DFT results

P-3m1 lanthanum oxide (0001) on top of Pm-3m cesium lead fluoride (100); r2SCAN+rVV10; work of separation per unit area 0.620 J m⁻²; minimum interfacial distance 2.22 Å; interface dipole 0.238 eV
C2/c Pd5B2 (100) on top of I4/mmm TiGa3 (101), coincidence cell 2; r2SCAN+rVV10; work of separation per unit area 3.53 J m⁻²; minimum interfacial distance 2.44 Å; junction contact potential -0.0722 eV
C2/c Pd5B2 (100) on top of C2/c tin niobate (100); r2SCAN+rVV10 (remark: this method failed a lab check: work of separation); work of separation per unit area 1.42 J m⁻²
Pm-3m ScPt3 (100) on top of I4mm PZT 50/50 (110) [perovskite (100)]; r2SCAN+rVV10 (remark: this method failed a lab check: work of separation); work of separation per unit area 2.38 J m⁻²
F-43m aluminum arsenide (110) on top of Fm-3m potassium hexachloroplatinate (110); r2SCAN+rVV10; work of separation per unit area 0.539 J m⁻²; minimum interfacial distance 2.26 Å; interface dipole -0.709 eV
P-6m2 tungsten mononitride (0001) on top of R3m germanium telluride (11-20); r2SCAN+rVV10 (remark: this method failed a lab check: work of separation); work of separation per unit area 3.00 J m⁻²
Fm-3m aluminum (110) on top of Fm-3m Co2FeGa (111), coincidence cell 4; r2SCAN+rVV10; work of separation per unit area 4.41 J m⁻²; minimum interfacial distance 2.29 Å; junction contact potential -0.0280 eV
Pm-3m YMg(110) on Fm-3m CoSi2(110); r2SCAN+rVV10; work of separation per unit area 3.85 J m⁻²; minimum interfacial distance 2.67 Å; junction contact potential -1.25 eV